MnS in Fm-3m; PBE+D2 (remark: not the ground state); N(E) within ~0.2 eV of EF: 0.561 states/eV per atom; mean magnitude of the group velocity on the Fermi surface: 5.764 10⁵ m/s; spin polarization around the Fermi energy: -14.37 %; maximum site-projected spin moment: 3.866 μB [lab value: ordered moment 5 μB (α, for Mn, 4.2 K)]
Sr2Ca2As2O in Cmm2, ε_biax = -2% in the (100) plane; rev-vdW-DF2; me*: 0.26 m0